Calculations on an oxygen–niobium defect pair (O_i–Nb_Zr) in m-ZrO2 (minimum-energy configuration at every charge state) with r2SCAN meta-GGA (remark: not checked against measurements) yield a relaxation volume (charge -2, Fermi level at the valence band top) of 1.6 Å³ and a relaxation volume (charge -2, Fermi level at the conduction band bottom) of 1.4 Å³. Calculations on a niobium–barium defect pair (Nb_Hf–Ba_Hf) in m-HfO2 (minimum-energy configuration at every charge state) with HSE06 hybrid DFT (remark: not checked against measurements) yield a relaxation volume (charge -1, Fermi level at the valence band top) of 16.1 Å³, a relaxation volume (charge -1, Fermi level at the conduction band bottom) of 16.0 Å³, a slope of the formation energy with tensile biaxial strain in the (001) plane (charge -1, Fermi level at the valence band top) of -346 meV/% and a slope of the formation energy with tensile strain under uniaxial stress along [100] (charge -1, Fermi level at the valence band top) of -149 meV/%. With HSE06 hybrid DFT, we obtain for Ni on In's site in zinc-blende InP in F-43m (in its lowest form at each charge) a relaxation volume (charge 0) of -18.5 Å³, a slope of the formation energy with tensile biaxial strain in the (001) plane (charge 0) of 74 meV/% and a slope of the formation energy with tensile strain under uniaxial stress along [110] (charge 0) of 37 meV/%. Calculations on chlorine diffusing interstitially in NbAl3 intermetallic in I4/mmm (highest-energy transition state of (001) in-plane migration, Cl with 3 Al and 1 Nb neighbors) with r2SCAN meta-GGA (remark: rough, from a coarse k-mesh) yield a relaxation volume of 25.5 Å³. With r2SCAN meta-GGA, we obtain for the bound Br–vacancy pair, with the vacancy on the N site, in TaN (tantalum nitride) in P-6m2 (Br coordinated by 6 Ta and 8 N) (remark: rough, from a coarse k-mesh) a relaxation volume of 13.5 Å³. With r2SCAN meta-GGA, we obtain for a fluorine–zinc defect pair (F_i–Zn_In) in c-In2O3 (minimum-energy configuration at every charge state) (remark: the pair may not be bound; not checked against measurements) a relaxation volume (charge -2, Fermi level at the valence band top) of 3.4 Å³, a relaxation volume (charge -2, Fermi level at the conduction band bottom) of -7.4 Å³, a slope of the formation energy with tensile biaxial strain in the (001) plane (charge -2, Fermi level at the valence band top, minimum over orientations) of -41 meV/%, a slope of the formation energy with tensile biaxial strain in the (001) plane (charge -2, Fermi level at the valence band top, maximum over orientations) of -30 meV/%, a slope of the formation energy with tensile strain under uniaxial stress along [110] (charge -2, Fermi level at the valence band top, minimum over orientations) of -35 meV/% and a slope of the formation energy with tensile strain under uniaxial stress along [110] (charge -2, Fermi level at the valence band top, maximum over orientations) of 15 meV/%. With r2SCAN meta-GGA, we obtain for a sulfur–fluorine defect pair (S_O–F_O) in quartz (SiO2) in P3221 (minimum-energy configuration at every charge state) (remark: not checked against measurements) a relaxation volume (charge -1, Fermi level at the valence band top) of 19.8 Å³, a relaxation volume (charge -1, Fermi level at the conduction band bottom) of 4.9 Å³, a slope of the formation energy with tensile biaxial strain in the (001) plane (charge -1, Fermi level at the valence band top) of -102 meV/%, a slope of the formation energy with tensile strain under uniaxial stress along [100] (charge -1, Fermi level at the valence band top, minimum over orientations) of -61 meV/% and a slope of the formation energy with tensile strain under uniaxial stress along [100] (charge -1, Fermi level at the valence band top, maximum over orientations) of -26 meV/%. Calculations on the complex formed by substitutional vanadium on the silicon site and substitutional sulfur on the carbon site in 4H-SiC (minimum-energy configuration at every charge state) with DD-r2SCAN (remark: not checked against measurements) yield a relaxation volume (charge 0) of 14.6 Å³, a slope of the formation energy with tensile biaxial strain in the (001) plane (charge 0) of -530 meV/%, a slope of the formation energy with tensile strain under uniaxial stress along [100] (charge 0, minimum over orientations) of -214 meV/% and a slope of the formation energy with tensile strain under uniaxial stress along [100] (charge 0, maximum over orientations) of -206 meV/%. Calculations on an yttrium–scandium defect pair (Y_Al–Sc_Al) in wurtzite AlN (minimum-energy configuration at every charge state) with HSEsol (remark: the pair may not be bound; not checked against measurements) yield a relaxation volume (charge +1, Fermi level at the valence band top) of 18.3 Å³, a relaxation volume (charge +1, Fermi level at the conduction band bottom) of 25.1 Å³, a slope of the formation energy with tensile biaxial strain in the (001) plane (charge +1, Fermi level at the valence band top) of -378 meV/%, a slope of the formation energy with tensile strain under uniaxial stress along [100] (charge +1, Fermi level at the valence band top, minimum over orientations) of -143 meV/% and a slope of the formation energy with tensile strain under uniaxial stress along [100] (charge +1, Fermi level at the valence band top, maximum over orientations) of -121 meV/%. With r2SCAN meta-GGA, we obtain for I trapped at a vacancy of Pt in PtAl2 in Fm-3m (I next to 8 Al) (remark: rough, from a coarse k-mesh) a relaxation volume of 23.6 Å³. Calculations on a fluorine–calcium defect pair (F_N–Ca_Ga) in hexagonal GaN (minimum-energy configuration at every charge state) with r2SCAN meta-GGA (remark: not checked against measurements) yield a relaxation volume (charge +1, Fermi level at the valence band top) of 13.8 Å³, a relaxation volume (charge +1, Fermi level at the conduction band bottom) of 19.5 Å³, a slope of the formation energy with tensile biaxial strain in the (001) plane (charge +1, Fermi level at the valence band top) of -330 meV/%, a slope of the formation energy with tensile strain under uniaxial stress along [100] (charge +1, Fermi level at the valence band top, minimum over orientations) of -115 meV/% and a slope of the formation energy with tensile strain under uniaxial stress along [100] (charge +1, Fermi level at the valence band top, maximum over orientations) of -103 meV/%. Calculations on a tin–sulfur defect pair (Sn_Si–S_Si) in diamond cubic Si (minimum-energy configuration at every charge state) with DD-r2SCAN yield a relaxation volume (charge 0) of 9.7 Å³, a slope of the formation energy with tensile biaxial strain in the (001) plane (charge 0) of -76 meV/%, a slope of the formation energy with tensile strain under uniaxial stress along [110] (charge 0, minimum over orientations) of -50 meV/% and a slope of the formation energy with tensile strain under uniaxial stress along [110] (charge 0, maximum over orientations) of -21 meV/%. Calculations on a vacancy–sulfur defect pair (Va_Ga–S_As) in zinc-blende GaAs (minimum-energy configuration at every charge state) with DD-r2SCAN (remark: the spin is unsure) yield a relaxation volume (charge 0) of -14.0 Å³, a slope of the formation energy with tensile biaxial strain in the (001) plane (charge 0) of 75 meV/%, a slope of the formation energy with tensile strain under uniaxial stress along [110] (charge 0, minimum over orientations) of 5 meV/% and a slope of the formation energy with tensile strain under uniaxial stress along [110] (charge 0, maximum over orientations) of 69 meV/%. Calculations on an aluminum–aluminum defect pair (Al_Si–Al_Si) in HfSiO4 in I41/amd (minimum-energy configuration at every charge state) with DD-r2SCAN (remark: the pair may not be bound; not checked against measurements) yield a relaxation volume (charge -2, Fermi level at the valence band top) of 10.6 Å³, a relaxation volume (charge -2, Fermi level at the conduction band bottom) of 2.8 Å³, a slope of the formation energy with tensile biaxial strain in the (001) plane (charge -2, Fermi level at the valence band top) of -86 meV/%, a slope of the formation energy with tensile strain under uniaxial stress along [100] (charge -2, Fermi level at the valence band top, minimum over orientations) of -41 meV/% and a slope of the formation energy with tensile strain under uniaxial stress along [100] (charge -2, Fermi level at the valence band top, maximum over orientations) of -40 meV/%. With r2SCAN meta-GGA, we obtain for a vacancy–carbon defect pair (Va_O–C_O) in alpha-quartz GeO2 in P3121 (minimum-energy geometry along the jump path) (remark: a rival form or path lies close; not checked against measurements) a relaxation volume (charge -2, Fermi level at the valence band top) of -12.0 Å³ and a relaxation volume (charge -2, Fermi level at the conduction band bottom) of -25.3 Å³. Calculations on a zinc–hafnium defect pair (Zn_Al–Hf_Al) in alpha-Al2O3 in R-3c (minimum-energy configuration at every charge state) with DD-r2SCAN (remark: not checked against measurements) yield a relaxation volume (charge 0) of 15.4 Å³, a slope of the formation energy with tensile biaxial strain in the (001) plane (charge 0) of -473 meV/% and a slope of the formation energy with tensile strain under uniaxial stress along [100] (charge 0) of -167 meV/%. Calculations on a vacancy–calcium defect pair (Va_O–Ca_Y) in C-type Y2O3 (minimum-energy configuration at every charge state) with DD-r2SCAN (remark: not checked against measurements) yield a relaxation volume (charge +1, Fermi level at the valence band top) of 3.5 Å³, a relaxation volume (charge +1, Fermi level at the conduction band bottom) of 8.1 Å³, a slope of the formation energy with tensile biaxial strain in the (001) plane (charge +1, Fermi level at the valence band top, minimum over orientations) of -50 meV/%, a slope of the formation energy with tensile biaxial strain in the (001) plane (charge +1, Fermi level at the valence band top, maximum over orientations) of -17 meV/%, a slope of the formation energy with tensile strain under uniaxial stress along [110] (charge +1, Fermi level at the valence band top, minimum over orientations) of -29 meV/% and a slope of the formation energy with tensile strain under uniaxial stress along [110] (charge +1, Fermi level at the valence band top, maximum over orientations) of 1 meV/%. Calculations on a hafnium–germanium defect pair (Hf_Si–Ge_Si) in β-Si3N4 (minimum-energy configuration at every charge state) with r2SCAN meta-GGA (remark: not checked against measurements) yield a relaxation volume (charge -2, Fermi level at the valence band top) of 16.5 Å³, a relaxation volume (charge -2, Fermi level at the conduction band bottom) of 11.9 Å³, a slope of the formation energy with tensile biaxial strain in the (001) plane (charge -2, Fermi level at the valence band top) of -613 meV/%, a slope of the formation energy with tensile strain under uniaxial stress along [100] (charge -2, Fermi level at the valence band top, minimum over orientations) of -271 meV/% and a slope of the formation energy with tensile strain under uniaxial stress along [100] (charge -2, Fermi level at the valence band top, maximum over orientations) of -85 meV/%. With r2SCAN meta-GGA, we obtain for a nitrogen–aluminum defect pair (N_O–Al_Sc) in cubic Sc2O3 in Ia-3 (minimum-energy configuration at every charge state) (remark: not checked against measurements) a relaxation volume (charge +2, Fermi level at the valence band top) of -0.5 Å³ and a relaxation volume (charge +2, Fermi level at the conduction band bottom) of 2.1 Å³. With HSE06 hybrid DFT, we obtain for a gallium–bismuth defect pair (Ga_Ge–Bi_Ge) in α-Ge (minimum-energy configuration at every charge state) a relaxation volume (charge 0) of 16.4 Å³, a slope of the formation energy with tensile biaxial strain in the (001) plane (charge 0) of -96 meV/% and a slope of the formation energy with tensile strain under uniaxial stress along [110] (charge 0) of -47 meV/%. With HSE06 hybrid DFT, we obtain for a gallium–fluorine defect pair (Ga_Mg–F_O) in rock-salt MgO (minimum-energy configuration at every charge state) (remark: not checked against measurements) a relaxation volume (charge 0) of 12.4 Å³, a slope of the formation energy with tensile biaxial strain in the (001) plane (charge 0) of -176 meV/% and a slope of the formation energy with tensile strain under uniaxial stress along [110] (charge 0) of -84 meV/%.